Formula, Symmetry, System, Method, Remark, Smallest-magnitude ¹¹B A-tensor principal component [MHz], Intermediate-magnitude principal value of the ¹¹B hyperfine tensor [MHz], Principal ¹¹B hyperfine coupling constant with the largest absolute value [MHz], Core spin-polarisation contribution to the ¹¹B Fermi contact term [MHz]
boron nitride, No. 216, "substitutional C impurity at the N site (C_N), charge 0, spin 1/2, about C3v symmetry, nucleus: B with 1 C at 1.56 Å and 3 N at 1.56 to 1.59 Å, 1.56 Å from the atom with the most spin, mean of 3 alike", HSE06, in a test radical the isotropic part was over 25% off the all-electron value, -3.64, -11.4, -12.3, -0.02